Simulation summary

| Compound | Symmetry | System | Method | Remark | Result |
|---|---|---|---|---|---|
| CH₃CNC(CH₂)CH₂(ads) on CoSi₂(110) with Co/Si termination | - | - | r2SCAN+rVV10//rev-vdW-DF2 | the same calculation in rev-vdW-DF2 missed its lab check; the surface itself rearranges | formation energy (against CH4(g), NH3(g) and H2(g)) 4.93 eV |
| COOH adsorbed on Mo(110) with a precoverage of 1.7 (CH$_{3}$)$_{3}$CN nm⁻² | - | A = 1.75 nm² | r2SCAN+rVV10//rev-vdW-DF2 | the same calculation in rev-vdW-DF2 missed its lab check on clean surfaces | formation energy (against H2O(g), CH4(g) and H2(g)) 0.55 eV |
| CH$_{2}$OH adsorbed on Ir(111) with a precoverage of 2.9 CH$_{2}$CHCH$_{2}$ nm⁻² | - | A = 1.03 nm² | optB88-vdW//rev-vdW-DF2 | the same calculation in rev-vdW-DF2 missed its lab check on clean surfaces | formation energy (against CH4(g), H2O(g) and H2(g)) 1.10 eV; change in adsorption energy from the clean surface (positive if weaker) 0.36 eV |
| Al(CH$_{3}$)* on Al-terminated D0₂₃ (tI16) ZrAl$_{3}$(110) | - | - | RPBE//rev-vdW-DF2 | the same calculation in rev-vdW-DF2 missed its lab check | formation energy (against Al(s), CH4(g) and H2(g)) 0.35 eV |
| interstitial O near the interface of GeO2 on Ge(001) | - | 1.2 Å into the Ge from interface 1, bonded to 2 Ge at charge 0, bonded to 2 Ge at charge -2, Fermi level at the VBM of Ge, against O2 molecules | HSE06 | one site in one model; not converged with the cell's size; not checked against measurements | formation energy (charge 0) -2.11 eV |
| CH$_{3}$CCHC(CH$_{3}$)O/NiAl(100) (Al-terminated) | - | - | r2SCAN+rVV10//rev-vdW-DF2 | the same calculation in rev-vdW-DF2 missed its lab check | formation energy (against CH4(g), H2O(g) and H2(g)) 3.06 eV |
| Al(N(CH3)2) adsorbed on Al/Rh-terminated RhAl(110) precovered with 11.9 Al per nm² | - | A = 1.01 nm² | rev-vdW-DF2 | this method missed its lab check on clean surfaces | formation energy (against Al(s), CH4(g), NH3(g) and H2(g)) 0.61 eV; change in adsorption energy from the clean surface (positive if weaker) 0.66 eV |
| interstitial Cl in amorphous In-Zn oxide (In:Zn = 2:1) | - | at a site where it rests at charge -1 as a chloride ion, with Cl bonded to Zn at 2.51 Å, In at 2.63 Å, In at 2.71 Å, Fermi level at the conduction band minimum, against ½Cl2 | r2SCAN | a learned potential made the glass; not checked against measurements; one site in one model | formation energy (charge -1) -0.59 eV |
| Si$_{3}$N$_{4}$/GaN(1$\bar{1}$00) interface with a nearby nitrogen vacancy | - | 6.3 Å into the GaN from interface 2, at a site bonded to 4 Ga, Fermi level at the VBM of GaN, against N2 molecules | r2SCAN | one site in one model; not checked against measurements | formation energy (charge +1) 1.85 eV; formation energy (charge 0) 4.20 eV; formation energy (charge -1) 6.73 eV |
| SiH$_{3}$SiH$_{2}$ on Ni-terminated δ-Ni$_{2}$Si(100) (b < a < c setting) with 5.7 CO nm⁻² preadsorbed | - | A = 1.05 nm² | RPBE//rev-vdW-DF2 | the same calculation in rev-vdW-DF2 missed its lab check on clean surfaces; the layer rearranges into a higher form than its reference, and a lower one may exist | formation energy (against SiH4(g) and H2(g)) -0.27 eV |
| adsorbed CHC on Rh(211) with preadsorbed O at 19.7 atoms/nm² | - | A = 1.07 nm² | rev-vdW-DF2 | this method missed its lab check on clean surfaces; the surface itself rearranges; the layer rearranges into a higher form than its reference, and a lower one may exist; an adsorbed state may be short-lived; may include a further rebuilding of the surface | formation energy (against CH4(g) and H2(g)) 3.54 eV; change in adsorption energy from the clean surface (positive if weaker) 2.05 eV |
| V_O near the SiO$_{2}$/4H-SiC(1$\bar{1}$00) interface | - | 1.3 Å into the amorphous SiO2 from interface 1, at a site bonded to 2 Si, Fermi level at the VBM of 4H-SiC, against O2 molecules | HISS | one site in one model; its rebonding leaves an atom further out short of a bond; not converged with the cell's size; not checked against measurements | formation energy (charge +2) 5.15 eV |
| SiH$_{3}$SiH$_{2}$SiH$_{2}$ adsorbed on Ni/Si-terminated NiSi(111) precovered with 0.6 iPr-dad per nm² | - | 1.54 nm² cell, iPr-dad: 1,4-diisopropyl-1,4-diazabutadiene | optB88-vdW//rev-vdW-DF2 | the same calculation in rev-vdW-DF2 missed its lab check on clean surfaces | formation energy (against SiH4(g) and H2(g)) -1.13 eV |
| H_i defect in amorphous In-Ga-Sn-Zn oxide (In:Ga:Sn:Zn = 2:1:1:2) | - | mean over 5 sites with 1 In + 1 Sn + 1 Zn around the hydroxyl's O, Fermi level at the conduction band minimum, against ½H2 | HSE06 | a learned potential made the glass; not checked against measurements | formation energy (charge +1) -0.86 eV |
| Ni1 Si2 | #225 | neutral Si-site vacancy | optB86b-vdW on r2SCAN geometries | not checked against measurements | formation energy (against bulk Si) 0.56 eV |
| Mo$_{2}$N(001) slab (β phase, Mo/N termination) with MoP(PF$_{3}$)$_{4}$ adsorbed | - | - | r2SCAN+rVV10//rev-vdW-DF2 | the same calculation in rev-vdW-DF2 missed its lab check; a pose with a barely broken bond is lower; some starts fell apart, so it may be short-lived | formation energy (against Mo(s), HF(g), PH3(g) and H2(g)) -12.89 eV |